{"compound": "Pt₉Sn₂Bi", "space_group": "P4/mmm, no. 123", "system": "neutral Vac_{Pt} (site 1 of 4), pure-element reservoirs, 24-atom supercell", "method": "r2SCAN", "formation energy E_f [eV]": 0.22}
{"compound": "Sc₂ZrGaN", "space_group": "P4/mmm, no. 123", "system": "neutral Vac_{Zr}, pure-element reservoirs, 30-atom supercell", "method": "HSE06", "remark": "doubtful: it includes the strain energy of another functional's geometry", "formation energy E_f [eV]": 1.45}